DFT results

ordered GaTe0.5Se0.5 [R3m, no. 160], 2D form, 2-layer by r2SCAN+D3(BJ)-ATM (remark: doubtful) => ionization energy 5.03 eV
BAs, O replacing As (O_As) in a sheet, 1 out of 16 by HSE06 (remark: doubtful: the run may have ended in a false, metastable or unconverged electronic or spin state) => ionization energy 4.17 eV